Simulation summary

| crystal | system | theory | remark | result |
|---|---|---|---|---|
| (OH + H)/Si(100)-(2×1) at one pair per dimer with all OH along the same edge of the row | reaction O-H* + O-Zr(C5H5)(NMe2)2* → (O)2Zr(C5H5)(NMe2)* + HNMe2 (later ligand exchange; following O-H* + ZrCp(NMe2)3 → O-Zr(C5H5)(NMe2)2* + HNMe2; the grafted Zr is bonded to one O of the surface), 1.18 nm² cell | HSE06-D3(BJ)//r2SCAN+rVV10 | r2SCAN+rVV10 missed its lab check on barriers; may be largely strain | activation energy E$_a$ 0.33 eV; E$_a$,rev (from adsorbed products) 0.85 eV; effective barrier with desorption included (largest climb from any state to a later one along the reaction path) 0.53 eV |
| amorphous SiO$_2$ with a free OH density of 1.4 nm⁻² | etch step (*O)3Si(OH) + H2O(g) + H2O(g) → (*O)2Si(OH)2 + *OH + H2O(g) (H2O breaking the Si-O back bond, with a second H2O as the proton's relay), at the Si that starts bonded to O at 1.62, O at 1.63, O at 1.65 and O at 1.66 Å, whose 1.66 Å bond breaks, 1.45 nm² cell | RPBE//r2SCAN+rVV10 | r2SCAN+rVV10 missed its lab check on barriers; one patch of a glass that a learned potential made; one site of one small amorphous model; the barrier may be largely the molecule's release from another site; the surface is metastable, as it has a lower form | E(TS) − E(adsorbed reactants) 0.61 eV; E(TS) − E(separated reactants) 0.12 eV; reverse barrier height measured from the adsorbed product state 1.18 eV; effective barrier (largest energy rise from an earlier to a later state along the pathway, including desorption) 0.61 eV |
| glassy SrTiO$_3$ | reaction Ti-O + NH3 → Ti-NH2 + H-O of one molecule with one Ti-O bond, at one 1.92 Å bond picked as typical, with the attacked Ti bonded to 5 O, and the leaving O to 3 Ti and 2 Sr at angles of 84°, 92°, 102° and 114° to the bond | r2SCAN+rVV10 | barely checked against measurements; a learned potential made the glass; other bonds change too; probably about 0.2 eV too low, to judge by coupled cluster on molecules; the search is unsure in glasses with a metal; includes the molecule's move from another atom, where it may react more easily; the attacked bond doesn't fully break | activation energy relative to the molecule's lowest-energy state next to the bond 1.14 eV |
| β-Si$_3$N$_4$(0001) with respective NH$_2$ and NH surface densities of 6.0 and 6.0 nm⁻² | reaction Si-N-H* + Si2Cl6 → Si-N-Si(SiCl3)Cl2* + HCl (next cycle's ligand exchange; following N-H* + SiCl4 → N-SiCl3* + HCl and then N-SiCl3* + NH3 → N-SiCl2(NH2)* + HCl and then N-SiCl2(NH2)* + NH3 → N-SiCl(NH2)2* + HCl and then N-SiCl(NH2)2* + NH3 → N-Si(NH2)3* + HCl; the grafted Si is bonded to one NH of the surface; SiCl3 = trichlorosilyl), 1.50 nm² cell | HSE06-D3(BJ)//r2SCAN+rVV10 | r2SCAN+rVV10 missed its lab check on barriers | E(TS) − E(adsorbed reactants) 0.39 eV; ΔE‡ relative to separated reactants -0.77 eV; E$_a$,rev (from adsorbed products) 0.12 eV; effective barrier with desorption included (largest climb from any state to a later one along the reaction path) 0.68 eV |
| Ge(110) with every top Ge atom bearing a single H | etch step Cl2(g) → Cl (on a further H) + Cl (on the site's own Ge and its neighbour Ge), with the surface's Ge-Ge (the named bond) and Ge-Ge and Ge-H parted, which frees HCl (the first reaction of Cl2 near the Ge-Ge back bond of (*Ge)(*GeH)GeCl2; once the site has reacted with 1 HCl), 1.36 nm² cell | rev-vdW-DF2//r2SCAN+rVV10 | r2SCAN+rVV10 missed its lab check on barriers; a lower path may exist; another bond may react more easily | forward activation barrier starting from the adsorbed reactant 0.20 eV; energy of the transition state relative to the isolated reactants -0.09 eV; E$_b$,rev 1.59 eV; effective barrier, defined as the largest rise from any state to a later state 0.20 eV |
| Si$_{0.5}$Ge$_{0.5}$(100)-(2×1):H (one H per dimer atom) | etch step (*Ge)(*Si)(*SiH)Ge(OH) + H2O(g) → (*Si)(*SiH)Ge(OH)2 + *GeH (H2O breaking the Ge-Ge back bond), at the Ge that starts bonded to O at 1.81, Si at 2.40, Si at 2.47 and Ge at 2.45 Å, whose 2.45 Å bond breaks, 1.22 nm² cell | RPBE//r2SCAN+rVV10 | r2SCAN+rVV10 missed its lab check on barriers; one random arrangement of the alloy | E(TS) − E(adsorbed reactants) 1.82 eV; E(TS) − E(separated reactants) 1.75 eV; E$_a$ (reverse) 0.74 eV |
| fluorinated (10$\bar{1}$0)-oriented wurtzite ZnO, fluorine areal density 11.9×10¹⁴ cm⁻² | ligand transfer F* + SiBr(CH3)3 → Br* + SiF(CH3)3, which hands Br to a top Zn atom (originally bonded to 4 F and 1 O), 1.34 nm² cell | rev-vdW-DF2//r2SCAN+rVV10 | r2SCAN+rVV10 missed its lab check on barriers; the barrier may be largely the molecule's release from another site; the surface is metastable, as it has a lower form | forward activation barrier starting from the adsorbed reactant 0.71 eV; energy of the transition state relative to the isolated reactants 0.02 eV; E$_a$,rev (from the adsorbed products) 1.06 eV |
| GaN(0001), with three Cl for every four top Ga atoms | etch step *GaCl + *N + HF(g) + HF(g) → *GaCl-F + *N-H + HF(g), where F is shared with Ga and Ga (HF splitting its H-F bond over GaCl and N, with a second HF as the proton's relay), at a site where one N atom starts bonded to Ga at 1.93, Ga at 1.94, Ga at 1.95, Ga at 1.98 Å, 1.05 nm² cell | rev-vdW-DF2//r2SCAN+rVV10 | not checked against measurements; a higher saddle may lie on the way; other bonds change too; the polar slab has an unscreened field; the saddle covers only a later part of the step | forward activation barrier starting from the adsorbed reactant 1.84 eV; energy of the transition state relative to the isolated reactants 1.13 eV; overall activation energy with desorption included, taken as the largest climb from any state to a later one 1.84 eV |
| hydroxylated α-Al$_2$O$_3$(0001) surface with 15.3 nm⁻² of bridging OH | reaction O-H* + Al2Me6 → O-Al2Me5* + CH4 (first ligand exchange), 1.37 nm² cell | HSE06-D3(BJ)//r2SCAN+rVV10 | r2SCAN+rVV10 missed its lab check on barriers; a lower path may exist | E(TS) − E(adsorbed reactants) 0.86 eV; ΔE‡ relative to separated reactants -0.39 eV; E$_a$,rev (from adsorbed products) 2.26 eV; effective barrier with desorption included (largest climb from any state to a later one along the reaction path) 0.86 eV |
| diamond(100)-(2×1) surface whose dimer atoms each carry one H | etch step (*C)2(*CH)CH → the surface without it + CH2(g) (CH2 leaving, with its neighbour's H), 1.01 nm² cell | HSE06-D3(BJ)//r2SCAN+rVV10 | r2SCAN+rVV10 missed its lab check on barriers; a spin crossing wasn't calculated; for the first to leave a perfect terrace; its electronic state is in doubt; no saddle was found; other bonds change too | barrier height 11.18 eV |
| otherwise clean InP(001)-2×4 with mixed dimers | reaction H2(g) + Cl* → H* + HCl(g) (exchange with a surface group; the molecule's H atom bonds to the surface group's Cl atom, and the rest of the molecule stays on the surface) at a surface In atom, a neighbouring P bears H, 2.77 nm² cell | rev-vdW-DF2//r2SCAN+rVV10 | not checked against measurements | surface reaction barrier from the adsorbed reactant, E$_{act}$ 1.38 eV; apparent activation energy (TS relative to the separated reactants) 1.33 eV; activation energy of the reverse reaction starting from the adsorbed products 0.35 eV; overall reaction barrier, maximum energy rise from any state to a subsequent state, including product desorption 1.38 eV |
| glassy ZrSiO$_4$ | reaction Si-O + H2 → Si-H + H-O of one molecule with one Si-O bond, mean over 3 typical bonds | PBE0-D3(BJ) on r2SCAN+rVV10 geometries | barely checked against measurements; a learned potential made the glass; probably about 0.2 eV too low, to judge by coupled cluster on molecules; the search is unsure in glasses with a metal; at some sites the attacked bond doesn't fully break; at some sites it includes the molecule's move from another atom, where it may react more easily | activation energy relative to the molecule's lowest-energy state next to the bond 2.37 eV |
| bare NiO(100) | ligand transfer O* + CCl4 → O-CCl3* + Cl*, which hands Cl to a top Ni atom (originally bonded to 5 O), 1.38 nm² cell | HSE06-D3(BJ)//r2SCAN+rVV10 | not checked against measurements; a spin crossing wasn't calculated; its electronic state is in doubt; other bonds change too | forward activation barrier starting from the adsorbed reactant 2.42 eV; energy of the transition state relative to the isolated reactants 1.68 eV; E$_b$,rev 2.01 eV; effective barrier, defined as the largest rise from any state to a later state 2.42 eV |